First-principles data

Cu5Sn (space group Cmmm), on the lattice of Ni5Sn by PBEsol → density of states within about 0.2 eV of the Fermi level 0.275 states/eV per atom
TaIrCuIn (space group F-43m) by vdW-DF-C09 → Poisson's ratio (Hill average) 0.419
MoNi4Cu (space group I422) by r²SCAN → density 8.804 g/cm³, mean distance to the nearest neighbour 2.330 Å, lattice constant a 5.464 Å, lattice constant c 4.982 Å, mean distance from the Ni site to its 5 nearest neighbours 2.401 Å
Hg3ZnS2Te2 (space group P3m1), -1.2% biaxial strain in the (0001) plane by LDA → volume 27 Å³ per atom
Ti3TaCo4 (space group R-3m) by EAM (force field) → shear modulus (Hill average) 28.36 GPa, Young's modulus (Hill average) 79.70 GPa, elastic constant C11 229.5 GPa, elastic constant C12 110.5 GPa, elastic constant C13 80.05 GPa, elastic constant C33 261.1 GPa
Ti2Cu4Ni2B (space group I4/mmm) by HSE06 → formation energy 0.1 eV per atom
YHBrI (space group P-3m1) by LDA → formation energy -1.7 eV per atom
Ag2AuCu5 (space group Immm) by EAM (force field) → shear modulus (Hill average) 25.17 GPa, Young's modulus (Hill average) 70.49 GPa, highest zone-centre vibration of the computed cell 217.2 cm⁻¹, energy relative to the Cmmm order -9.981 meV/atom, Poisson's ratio (Hill average) 0.400, longitudinal speed of sound in a polycrystal 3.760 km/s
CsZnInCl6 (space group P312) by optPBE-vdW → shear modulus (Hill average) 6.99 GPa, Young's modulus (Hill average) 18.74 GPa, elastic constant C11 36.68 GPa, elastic constant C12 18.00 GPa, elastic constant C13 14.14 GPa
WNi4Al3 (space group I4/mmm), +2% uniaxial strain along [001], other dimensions held by r²SCAN → mean distance to the nearest neighbour 2.522 Å, shortest distance from Al to its first shell of neighbours 2.509 Å, longest distance from Al to its first shell of neighbours 2.958 Å
Ta2MnSe4 (space group C2/m), spins up-up-down by optB86b-vdW → density of states within about 0.4 eV of the Fermi level 0.403 states/eV per atom, spin polarisation near the Fermi level 0.65 %, largest spin moment on one atom 3.936 μB, energy relative to the parallel start -43.76 meV per Mn atom
Bi6O8Te (space group R-3) by MACE-MPA-0 (machine-learned potential) → elastic constant C44 13.41 GPa, Poisson's ratio (Hill average) 0.253, longitudinal speed of sound in a polycrystal 2.617 km/s, transverse speed of sound in a polycrystal 1.504 km/s, elastic Debye temperature 179.3 K